Q: What does DD-PBE0 on HSE06 geometries give for a Na_Mg-B_Mg pair in MgO (magnesium oxide) (charge -1, spin 1/2, about Cs symmetry, nucleus: Mg with 6 O at 2.05 to 2.13 Å and 1 B at 2.53 Å, 2.53 Å from the atom with the most spin, mean of 2 alike) (remark: the isotropic part lacks core polarization)?
A: The isotropic ²⁵Mg hyperfine coupling a is -3.59 MHz and the axial ²⁵Mg hyperfine coupling b (A∥ = a + 2b) is -0.14 MHz.